PBEsol run on Ru2FeAl [Fm-3m], ferromagnetic alignment finished: average volume per atom = 12.8 Å^3/atom
r2SCAN+D3(BJ) run on ordered Cs0.25Rb0.25Li0.5Br [Imm2] finished: conduction-band effective mass = 0.39 m_0